[r2SCAN] regular Si-Si bond with added H and OH near the interface of SiO2 on Si(001) (model 3), z = 1.6 Å into Si, with z = 0 at interface 1 (remark: one site in one model; a lower structure may be missing; its rebonding leaves an atom further out short of a bond; its depth differs with its charge; not checked against measurements): binding energy (positive if bound) relative to a free H atom and a free OH radical (charge +1 before and after) = 6.28 eV